DFT results

* beta-Co(001), 8.8 Å thick: vdW-DF-cx workfunction 4.48 eV; vs measured: Co (fcc, Fm-3m): work function = 5 eV
* O₃Pb₄S, nanosheet: HSEsol electron affinity χ 2.45 eV
* tetragonal GeO₈Zr₃ (I-42m, no. 121), vanadium substitutional on Zr (4-fold site), doped with 16.7% vanadium: hybrid DFT (HSE06) calculated occupied-unoccupied gap 2.977 eV, total magnetization of the cell 1 μ_B, maximum local spin moment 0.976 μ_B
* tetragonal BaO₄SrTi (I4mm, no. 107): SevenNet-l3i5 (machine-learned potential) frequency of the lowest Γ-point optical mode (negative values denote imaginary frequencies) -82.22 cm-1